Bi2TeO6 (Cmce)
functional: TASK
average electron effective mass: 0.54 m0